CaFe6P4 (Amm2) by r²SCAN -> E_form -0.44 eV per atom
Y2Hf4O11 (Cm) by PBE -> E_form -3.45 eV per atom
Mn2GeSi2 (Pcca) by r²SCAN -> E_form -0.06 eV per atom
BaCr2P2 (I4/mmm) by r²SCAN -> E_form -0.84 eV per atom
Ba3MoTc2O9 (C2/m) by r²SCAN+U -> E_form -2.54 eV per atom
CrMnGaC (R3m) by r²SCAN -> E_form -0.10 eV per atom
YPdGe (Imm2) by r²SCAN -> E_form -1.05 eV per atom
TlPrI6 (P2/m) by r²SCAN+rVV10 -> E_form -0.96 eV per atom